First-principles data

[r2SCAN meta-GGA] tetragonal CeRu2B2C(112) surface (I4/mmm): surface energy = 1.59 J/m2
[r2SCAN+rVV10] tetragonal BiOCl(001) surface (P4/nmm): surface energy = 0.22 J/m2
[r2SCAN meta-GGA] orthorhombic NbMoIr2(110) surface (Pmm2): surface energy = 2.83 J/m2
[r2SCAN meta-GGA] tetragonal ZrPd2Si2(112) surface (I4/mmm): surface energy = 1.58 J/m2